Calculated properties

PBEsol predicts that a (100) film of MnYSiN (about 7 Å thick (on the ordered crystal's own axes), with Ni for the outermost Mn) has a work function of 3.5 eV.
PBEsol predicts that the (10-10) surface of ordered PbS0.5Se0.25Te0.25 (R-3m) (6.2 Å film) has an electron affinity of 4.2 eV.
r2SCAN gives the (100) surface of alpha-WB (I4_1/amd) (6.2 Å film) a mean distance to the nearest neighbour of 2.057 Å, a distance between the film's outermost nuclei of 4.668 Å and a shortest distance between two atoms of 1.829 Å.
r2SCAN+SOC gives the (110) surface of CsCl-type RuV (8.4 Å film) a work function of 4.7 eV.
r2SCAN gives W6Mo2Nb2Ta (Cm) a mean distance from W to its 8 nearest neighbours of 2.764 Å and a mean distance from Mo to its 8 nearest neighbours of 2.760 Å.
PBEsol gives Pt4Co3WMo (Cm) a calculated band gap of 0.0 eV.
LDA predicts that a (101) film of Ti2WSi2 (about 11 Å thick (on the ordered crystal's own axes), with Nb for the outermost Ti) has a density of states within about 0.2 eV of the Fermi level of 0.530 states/eV per atom.
HSE06 gives the (001) surface of Cu6PdPt5 (P2/m) (19.5 Å film) a work function of 5.2 eV.
MACE-MPA-0 (machine-learned potential) gives a neutral Co vacancy (site 3 of 4) in TiTaCo4Pt2 (Pmm2) (32-atom cell, from the pure elements) a formation energy of 2.0 eV.
TM predicts that rhombohedral Bi (R-3m) (remark: doubtful) has a density of states within about 0.4 eV of the Fermi level of 0.188 states/eV per atom.
LDA predicts that a tungsten substitutional on molybdenum (W(Mo)) in Mo3V3Sb2 (R32) (1 in 12) has a density of states within about 0.4 eV of the Fermi level of 0.643 states/eV per atom.
PBEsol gives the (100) surface of Hg2MgTe3 (Imm2) (9.2 Å film) a calculated band gap of 1.1 eV.
HSE06 gives the neutral magnesium self-interstitial (Mg(i)) in Mg4As3 (I-43d) (56-atom cell) a density of states within about 0.4 eV of the Fermi level of 0.243 states/eV per atom.
HSE06 predicts that Pd substituting for Al in RuAl2 (I4/mmm) (1 in 18) has a calculated gap between filled and empty levels of 0.000 eV.
r2SCAN+rVV10 gives a zirconium substitutional on copper (Zr(Cu)) in delafossite AlCuO2 (R-3m) (1 in 16) a substitution energy of 0.7 eV.
optB88-vdW gives the (11-20) surface of CuLuSi (P6_3/mmc) (4.1 Å film) an ionization energy of 4.3 eV.
PBEsol+D3(BJ) predicts that the (100) surface of HgBaAsF (P4/nmm) (4.4 Å film) has an ionization energy of 3.3 eV.
N12-SX predicts that 6H-TiBaO3 has a calculated widest gap near the Fermi level of 3.343 eV and a calculated gap between filled and empty levels of 3.343 eV. As measured, TiBaO3 (perovskite, P4mm) has a band gap of 3.3 eV (approximate).
HSE06 gives the (010) surface of NiPdPt2Fe2 (Cm) (3.8 Å film) a density of states within about 0.2 eV of the Fermi level of 0.368 states/eV per atom, a spin polarisation near the Fermi level of -29.75 % and a largest spin moment on one atom of 3.560 μB.
HSE06 gives a neutral S-on-Se antisite (site 5 of 5) in Be2Zn4SSe5 (P3m1) (48-atom cell) a calculated widest gap near the Fermi level of 2.846 eV and a calculated gap between filled and empty levels of 2.846 eV.
PET-OMAD-S (machine-learned potential) predicts that ZrTl2F6 (P-3m1) has a volume of 17 Å³/atom.
rSCAN predicts that the (100) surface of AlInO3 (Pnma) (10.5 Å film) (remark: doubtful: it includes the strain energy of another functional's geometry) has a surface energy of 1.6 J/m2.
HSE06 predicts that a hafnium substitutional on copper (Hf(Cu)) in stannite ZnCu2GeSe4 (1 in 8) (remark: doubtful: it includes the strain energy of another functional's geometry) has a substitution energy of 0.8 eV.
r2SCAN predicts that the (11-20) surface of CaMgCu2P2 (P-3m1) (7.9 Å film) has a surface energy of 0.9 J/m2.